First-principles data

When triclinic KSb₂Se₄ (space group P1̄) is calculated with r²SCAN+rVV10, the shear modulus is 9 GPa and the Young's modulus is 25 GPa.

When Rb7Na4Ce4CuF24 (space group P1) is calculated with r²SCAN+U, the shear modulus is 13 GPa and the Young's modulus is 34 GPa.

We ran r²SCAN on rhombohedral Zr₅Ga₂C₃ (space group R3̄m) and found that its shear modulus is 105 GPa and its Young's modulus is 253 GPa.

We ran r²SCAN on tetragonal TaWN (space group P4/nmm) and found that its shear modulus is 192 GPa and its Young's modulus is 485 GPa.

When cubic Ba₂ZnTeO₆ (space group Fm3̄m) is calculated with GGA-PBEsol, the shear modulus is 61 GPa and the Young's modulus is 158 GPa.

When HgZn8Fe3(PO4)8 (space group P-1) is calculated with r²SCAN+U, the shear modulus is 27 GPa and the Young's modulus is 74 GPa.

We ran r²SCAN+D4 on Sb2AsTe2 (space group C2/m) and found that its shear modulus is 12 GPa and its Young's modulus is 32 GPa.

We ran r²SCAN+rVV10 on monoclinic CsAlS₃ (space group P2₁/c) and found that its shear modulus is 9 GPa and its Young's modulus is 23 GPa.

When trirutile-type Al₂TeO₆ is calculated with r²SCAN+U+rVV10, the shear modulus is 148 GPa and the Young's modulus is 366 GPa.

We ran r²SCAN+U+rVV10 on cubic MnCr₂O₄ (manganese(II) chromite) (space group Fd3̄m) and found that its shear modulus is 70 GPa and its Young's modulus is 186 GPa.

When Pd4Al (space group P213) is calculated with r²SCAN+rVV10, the shear modulus is 48 GPa and the Young's modulus is 132 GPa.

When cubic CaZrPd₂ (space group Fm3̄m) is calculated with r²SCAN, the shear modulus is 32 GPa and the Young's modulus is 87 GPa.

When tetragonal La₂O₂Te (lanthanum oxytelluride) (space group I4/mmm) is calculated with r²SCAN+rVV10, the shear modulus is 38 GPa and the Young's modulus is 99 GPa.

When La3Se4 (space group I-43d) is calculated with r²SCAN, the shear modulus is 23 GPa and the Young's modulus is 62 GPa.

When hexagonal MnFeAs (space group P6̄2m) is calculated with r²SCAN, the shear modulus is 48 GPa and the Young's modulus is 120 GPa.

When orthorhombic Zr₆C₂O (space group Pnnm) is calculated with r²SCAN, the shear modulus is 71 GPa and the Young's modulus is 184 GPa.

We ran r²SCAN+rVV10 on monoclinic Cd₃Ga₂Te₆ (space group C2) and found that its shear modulus is 15 GPa and its Young's modulus is 39 GPa.

When tetragonal LiGe (space group I4₁/a) is calculated with r²SCAN+rVV10, the shear modulus is 28 GPa and the Young's modulus is 70 GPa.

When orthorhombic TaMo₃B₂C₂ (space group Amm2) is calculated with r²SCAN, the shear modulus is 214 GPa and the Young's modulus is 528 GPa.

We ran r²SCAN+U+rVV10 on monoclinic CuAs₂O₆ (space group C2/m) and found that its shear modulus is 51 GPa and its Young's modulus is 139 GPa.

When orthorhombic Li₁₀BaMg₂ (space group Fmmm) is calculated with r²SCAN+rVV10, the shear modulus is 7 GPa and the Young's modulus is 17 GPa.

When orthorhombic Sr₂Zn₃Ge (space group Pmm2) is calculated with r²SCAN+rVV10, the shear modulus is 29 GPa and the Young's modulus is 73 GPa.

We ran r²SCAN+U on Sr2Cu3O5 (space group Cmmm) and found that its shear modulus is 57 GPa and its Young's modulus is 148 GPa.

When orthorhombic Hf₄Bi₃Te (space group Pmmn) is calculated with r²SCAN+rVV10, the shear modulus is 31 GPa and the Young's modulus is 76 GPa.